DFT results

Crystal & Theory & Remark & Result \\
\hline
single Cr adatom on the Pd(100) surface & transition-state theory on PBEsol & the same calculation in r2SCAN+rVV10 missed its lab check on barriers; the prefactor is assumed, and may be tenfold off & single-path rate of place exchange between adatom and surface atom at 25 °C 2.7e+06 s⁻¹; single-path rate of place exchange between adatom and surface atom at 100 °C 4.8e+07 s⁻¹; single-path rate of place exchange between adatom and surface atom at 250 °C 1.3e+09 s⁻¹; single-path rate of place exchange between adatom and surface atom at 400 °C 7.7e+09 s⁻¹ \\
single Mn adatom on Cu(110) with both in-plane lattice constants reduced by 3% & transition-state theory on PBEsol with r²SCAN+rVV10's prefactor & not checked against measurements; the prefactor is assumed, and may be tenfold off & single-path rate of place exchange between adatom and surface atom at 25 °C 6.4e+09 s⁻¹; single-path rate of place exchange between adatom and surface atom at 100 °C 2e+10 s⁻¹; single-path rate of place exchange between adatom and surface atom at 250 °C 7.7e+10 s⁻¹ \\
single adatom of Cu on Al(111) with one quarter of its top-layer sites taken by Ag & transition-state theory on PBEsol with r²SCAN+rVV10's prefactor & not checked against measurements; the added element's arrangement is assumed; the prefactor is assumed, and may be tenfold off & single-path rate of place exchange between adatom and surface atom at 25 °C 5700 s⁻¹; single-path rate of place exchange between adatom and surface atom at 100 °C 310000 s⁻¹; single-path rate of place exchange between adatom and surface atom at 250 °C 3.1e+07 s⁻¹; single-path rate of place exchange between adatom and surface atom at 400 °C 3.9e+08 s⁻¹ \\
single Ni adatom on the Ag(100) surface & transition-state theory on r²SCAN+rVV10 & this method missed its lab check on barriers; the prefactor is assumed, and may be tenfold off & single-path rate of place exchange between adatom and surface atom at 25 °C 30000 s⁻¹; single-path rate of place exchange between adatom and surface atom at 100 °C 1.3e+06 s⁻¹; single-path rate of place exchange between adatom and surface atom at 250 °C 9.6e+07 s⁻¹; single-path rate of place exchange between adatom and surface atom at 400 °C 1e+09 s⁻¹ \\